DFT results

bare Si(100), with buckled dimers (p(2×2)), reaction InMe3 → InMe2* + Me* (dissociative adsorption), 1.18 nm² cell
functional: r2SCAN+rVV10
change in the cell's outward dipole (with the products adsorbed, from the surface before the step): 0.38 e Å